Simulation summary

AgCu7O4 (P2/m), +1.5% biaxial strain in the (010) plane, other dimensions held by GGA-PBEsol (remark: doubtful) → hole mass (harmonic mean over directions) 0.641 m_e
Sn3HfO8 (I-42m), at 7.5 gigapascals by r2SCAN meta-GGA → hole mass (harmonic mean over directions) 1.517 m_e